Computed values

Calculations on Bi₂Zr₄O₁₁ (C2/c, monoclinic) with HSE06 yield a computed bandgap of 4.3 eV.

Calculations on AgZnGaS₃ (Cm, monoclinic) with DD-RSH-CAM with spin-orbit coupling yield a computed bandgap of 2.5 eV.

With HSE06, we obtain for LaTl₂Bi₂ (Cmcm, orthorhombic) a computed bandgap of 0.0 eV.

Calculations on Zn8Ga15AlGe8N32 (I-4) with r2SCANh yield a computed bandgap of 3.0 eV.

With r2SCAN, we obtain for CsIOF₄ (Pnma, orthorhombic) a computed bandgap of 5.7 eV.

With an optimally tuned hybrid with spin-orbit coupling, we obtain for BeCdGe₂As₄ (I4̄, tetragonal) a computed bandgap of 0.9 eV.

With HSE06, we obtain for NaCa2GeO4F (P1) a computed bandgap of 5.2 eV.

With GW (G0W0 from HSE06), we obtain for Ba₂AgInO₄ (P4/mmm, tetragonal) (start: HSE06) a computed bandgap of 3.4 eV.